Simulation summary

Within r2SCAN+rVV10, an N atom (in C2H6N; bonded to 2 C, and to Si of the surface) of reacted Mo(NMe2)4 (split into C6H18MoN3 (on O) and C2H6N (on Si)) on dried amorphous SiO2 surface with strained, exposed Si and a free OH density of 1.4 nm⁻² (coverage 0.69 per nm²) (remark: one small patch, and a learned potential made the glass; the surface is metastable, as it has a lower form; other products may be lower) is found to have a bond distance R(N–C) of 1.45 Å, a r(N_ads–Si_surf) of 1.68 Å and a z coordinate relative to the highest non-hydrogen atom of the slab without adsorbate of 0.0 Å.
An N atom (bonded to C and Mo; one of 2 alike) of gaseous bis(tert-butylimido)bis(dimethylamido)molybdenum (Mo(NtBu)2(NMe2)2) (isolated molecule) was studied in r2SCAN+rVV10, where its bond distance R(N–C) equals 1.44 Å and its bond distance R(N–Mo) equals 1.76 Å.
An N atom (in C4H13N2Si; bonded to 2 C and Si; one of 2 alike) of the adsorbed product of the step N-H* + SiH(NMe2)3 → N-SiH(NMe2)2* + HNMe2 on β-Si3N4 (0001) facet functionalized with NH2 at 6.0/nm² and NH at 6.0/nm² (coverage 0.67 per nm²) was studied in r2SCAN+rVV10 (remark: the product may have lower forms), where its bond distance R(N–C) equals 1.45 Å, its bond distance R(N–Si) equals 1.72 Å and its z coordinate relative to the highest non-hydrogen atom of the slab without adsorbate equals 2.6 Å.
An N atom (in C6H18HfN3; bonded to 2 C and Hf; one of 3 alike) of the adsorbed product of the step O-H* + Hf(NMe2)4 → O-Hf(NMe2)3* + HNMe2 on fully oxygen-covered TiN(111), with the O adatoms extending the N sublattice and a third of them carrying H (coverage 1.08 per nm²) was studied in r2SCAN+rVV10 (remark: an idealized termination; the product may have lower forms), where its bond distance R(N–C) equals 1.45 Å, its bond distance R(N–Hf) equals 2.02 Å and its z coordinate relative to the highest non-hydrogen atom of the slab without adsorbate equals 2.9 Å.
An N atom (in C6H18HfN3; bonded to 2 C and Hf; accepting an H bond from O; one of 3 alike) of the adsorbed product of the step O-H* + Hf(NMe2)4 → O-Hf(NMe2)3* + HNMe2 on hydroxyl-terminated hexagonal La2O3(0001) with a surface OH density of 10.0 nm⁻² (coverage 0.83 per nm²) was studied in r2SCAN+rVV10 (remark: one of several forms of this termination; the surface is metastable, as it has a lower form; the product may have lower forms), where its bond distance R(N–C) equals 1.45 Å, its bond distance R(N–Hf) equals 2.17 Å, its H···A contact length of the accepted hydrogen bond (D = O) equals 2.04 Å and its z coordinate relative to the highest non-hydrogen atom of the slab without adsorbate equals 1.8 Å.
Within r2SCAN+rVV10, an N atom (in C3H8N; bonded to 2 C, and to Al of the surface) of the adsorbed product of the step Hf(NEtMe)4 → Hf(NEtMe)3* + NEtMe* on clean α-Al2O3(0001) surface (coverage 0.73 per nm²) (remark: the product may have lower forms) is found to have a bond distance R(N–C) of 1.44 Å, a r(N_ads–Al_surf) of 1.82 Å and a z coordinate relative to the highest non-hydrogen atom of the slab without adsorbate of 2.4 Å.
Within r2SCAN+rVV10, an N atom (in C2H6N; bonded to 2 C, and to Si of the surface) of the adsorbed product of the step SiMe3(NMe2) → SiMe3* + NMe2* on bare Si(100) in the p(2×2) buckled-dimer reconstruction (coverage 0.85 per nm²) (remark: the product may have lower forms) is found to have a bond distance R(N–C) of 1.45 Å, a r(N_ads–Si_surf) of 1.73 Å and a z coordinate relative to the highest non-hydrogen atom of the slab without adsorbate of 1.4 Å.